Calculated properties

1. C₁₆H₁₆N₂O₅Zn in P1̄: r²SCAN+rVV10 ΔHf -0.3 eV atom⁻¹
2. CsYbInSe₃ in Cmcm: r²SCAN+rVV10 ΔHf -1.5 eV atom⁻¹
3. GdAl in Pbcm: r2SCAN ΔHf -0.4 eV atom⁻¹
4. ZrNiAs in Pnma: r2SCAN ΔHf -1.0 eV atom⁻¹
5. Cs₂CdGeCl₆ in Fm3̄m: r²SCAN+rVV10 ΔHf -1.7 eV atom⁻¹
6. K₃PaF₇ in Cm: r2SCAN ΔHf -3.6 eV atom⁻¹
7. La₂WO₆ in P2/c: r2SCAN ΔHf -3.3 eV atom⁻¹; vs experimental value: La2WO6 (phase not stated): formation enthalpy = -2807 kJ/mol, or -3.233 eV/atom
8. FrHCl₂ in Immm: r²SCAN+rVV10 ΔHf -1.5 eV atom⁻¹
9. TlMnPuCl₆ in P3̄1c: r²SCAN+U+rVV10 ΔHf -1.8 eV atom⁻¹
10. Mg4PdAl in I422: r2SCAN ΔHf -0.3 eV atom⁻¹
11. SmCoB5O10 in P21/c: r²SCAN+U ΔHf -2.8 eV atom⁻¹
12. SrRhSn in P4/nmm: r2SCAN ΔHf -0.7 eV atom⁻¹
13. Ba₅PuN₄F₂ in Amm2: r2SCAN ΔHf -1.7 eV atom⁻¹
14. KBa₃BiO₆ in R3̄c: r2SCAN ΔHf -2.3 eV atom⁻¹
15. MnIr5Al4 in P4/mmm: r2SCAN ΔHf -0.9 eV atom⁻¹
16. BiCdF₆ in P3̄1c: r2SCAN ΔHf -2.3 eV atom⁻¹
17. ScRuCuAl in Pmmm: r2SCAN ΔHf -0.5 eV atom⁻¹
18. YFeBN in P4/nmm: r2SCAN ΔHf -1.1 eV atom⁻¹
19. Na3LiSb2S6 in C2/m: r2SCAN ΔHf -0.9 eV atom⁻¹
20. TaNbRuRh in I4̄m2: r2SCAN ΔHf -0.3 eV atom⁻¹
21. Ba₂AgTeO₆ in Fm3̄m: r2SCAN ΔHf -1.9 eV atom⁻¹
22. Ni₅Al₃Si₂ in Cmcm: r2SCAN ΔHf -0.6 eV atom⁻¹
23. NiCu₃ in C2/m: r2SCAN ΔHf 0.0 eV atom⁻¹
24. NaNi4P3 in P4/mmm: r2SCAN ΔHf -0.6 eV atom⁻¹
25. Pb₄Gd₃BiO₁₄ in R3̄m: r2SCAN ΔHf -2.0 eV atom⁻¹
26. BaPd₂Bi₂ in P2₁/m: r²SCAN+rVV10 ΔHf -0.7 eV atom⁻¹
27. Sc6Ru5As in Immm: r2SCAN ΔHf -0.7 eV atom⁻¹
28. Cs₆RaBr₈ in R3̄: r²SCAN+rVV10 ΔHf -2.1 eV atom⁻¹
29. Zr₅Ni in Cm: r2SCAN ΔHf -0.1 eV atom⁻¹
30. Nb₂V₃Ni in P6₃/mmc: r2SCAN ΔHf -0.1 eV atom⁻¹
31. Dy5CoSb2 in Pnma: r²SCAN+rVV10 ΔHf -0.8 eV atom⁻¹
32. Ca₂Pd₄Ga₃Al in P4̄m2: r2SCAN ΔHf -0.8 eV atom⁻¹